Calculated properties

Neutral Ti_Al in tetragonal TiAlN [No. 119] (30-atom cell, from the pure elements) was studied in PET-OMat-S (machine-learned potential), where its defect formation enthalpy ΔHf equals -1.6 eV.

A (1 0 0) slab of tetragonal K2CdSiTe4 [No. 121] (4.2 Å film) was studied in HSE06, where its specific surface energy equals 0.2 J m⁻².

Neutral Vac_Si in triclinic Y6Si2SbTe3 [No. 2] (36-atom cell, from the pure elements) was studied in HSE06 (remark: doubtful: it includes the strain energy of another functional's geometry), where its defect formation enthalpy ΔHf equals 2.7 eV.

orthorhombic GaAl2As3 [No. 36] was studied in MACE-MPA-0 (machine-learned potential), where its G_Hill equals 33.64 GPa, its VRH Young's modulus equals 88.28 GPa, its νH equals 0.312, its Vickers hardness predicted by an empirical model equals 5.079 GPa, its vL (polycrystal) equals 5.490 km/s and its transverse acoustic velocity vT in polycrystalline form equals 2.868 km/s.

Within PBEsol, YBO2Se [Cmc21] is found to have a G_Hill of 18.04 GPa, a VRH Young's modulus of 48.85 GPa, a νH of 0.354, a vL (polycrystal) of 4.668 km/s and a transverse acoustic velocity vT in polycrystalline form of 2.219 km/s.

Within PBEsol, I_Te in tetragonal Hf5Te4 [No. 87] (1 in 12) is found to have a ΔE_sub of 0.8 eV.

Within PBEsol, neutral P_i in monoclinic Ga3PAs2 [No. 6] (24-atom cell) is found to have a calculated highest occupied to lowest unoccupied eigenvalue gap of 0.000 eV.

Cu_Mo in A15 Mo3Si (1 in 24) was studied in HSE06, where its electronic DOS in a window of about ±0.4 eV centered on the Fermi energy equals 0.385 states/eV per atom.

A neutral W-on-Pt antisite in WCoPt [Imm2] (27-atom cell, from the pure elements) was studied in LDA (remark: doubtful: it includes the strain energy of another functional's geometry), where its defect formation enthalpy ΔHf equals 1.2 eV.

Within r²SCAN+D3(BJ)-ATM, Hf_Ga (site 2 of 2) in monoclinic Ga2S3 [No. 9] (1 in 12) is found to have a cell spin magnetic moment of 1 μ_B and a largest local spin magnetic moment μ_spin of 0.285 μ_B.

Within MACE-MPA-0 (machine-learned potential), monoclinic YNiAu [No. 14] (remark: without LO-TO splitting) is found to have a highest optical phonon frequency at Γ of 218 cm^-1.

Within PBEsol, Zr substituting for Ta (site 1 of 2) in Bi4Ta2O11 [P-1] (1 in 4) is found to have a cell spin magnetic moment of 1 μ_B and a largest local spin magnetic moment μ_spin of 0.161 μ_B.